Relaxed structures from a DFT study of a free-standing 0.58 nm diameter [0001] nanowire of Ti (P63/mmc); 7 atoms per repeat

They can include metastable forms, forms that only their symmetry keeps from distorting, and reference structures, such as a clean host or a free molecule. Many lattices were held, and may come from another functional.

A wire (7 Ti atoms), relaxed in PBEsol:
7
Lattice="4.6383 0 0 0 16.8 0 0 -8.4 14.5492" pbc="T F F"
Ti 1.105 4.155 5.186
Ti 3.841 5.411 6.063
Ti 2.996 3.105 6.164
Ti 0.944 2.836 7.637
Ti 1.408 5.471 7.624
Ti 3.577 4.267 8.465
Ti 1.238 4.156 9.784

A wire (7 Ti atoms), relaxed in PBEsol:
7
Lattice="4.6383 0 0 0 16.8 0 0 -8.4 14.5492" pbc="T F F"
Ti 1.16 4.2 5.184
Ti 3.479 2.992 6.113
Ti 3.479 5.407 6.113
Ti 1.16 2.906 7.612
Ti 1.16 5.495 7.612
Ti 3.479 4.2 8.501
Ti 1.16 4.2 9.786

A wire (7 Ti atoms), relaxed in r2SCAN:
7
Lattice="4.6383 0 0 0 16.8 0 0 -8.4 14.5492" pbc="T F F"
Ti 1.13 4.134 5.197
Ti 3.826 5.455 6.034
Ti 3.046 3.061 6.067
Ti 0.997 2.818 7.679
Ti 1.357 5.515 7.687
Ti 3.545 4.252 8.425
Ti 1.206 4.165 9.833

A wire (7 Ti atoms, net moment 2 μB), relaxed in r2SCAN:
7
Lattice="4.6383 0 0 0 16.8 0 0 -8.4 14.5492" pbc="T F F"
Ti 0.841 4.26 5.648
Ti 3.333 5.734 5.775
Ti 3.194 2.814 5.958
Ti 1.394 5.596 7.696
Ti 1.159 2.702 7.865
Ti 3.717 4.216 8.078
Ti 1.471 4.077 9.902
